First-principles data

r²SCAN+rVV10 predicts that the reaction O-[C4H12NSi]* + Mo(NMe2)4 → O-Mo(NMe2)3* + [C4H12NSi]NMe2 (Mo(NMe2)4 = tetrakis(dimethylamido)molybdenum) at a full inhibitor layer of bis(dimethylamino)dimethylsilane (bound by SiMe2(NMe2)2 + H* → SiC4H12N* + C2H7N; 2.1 per nm²) on amorphous SiO2 with 4.1 OH per nm² (1.45 nm² cell) (remark: not checked against measurements; one patch of a glass that a learned potential made; the slab has a lower form) has an overall reaction energy, separated reactants to separated products of 0.39 eV.